Computed values

We ran DFT (r2SCAN) on YScSi₂O₄N₂ (space group C2/c) and found that its bulk elastic modulus is 163 GPa.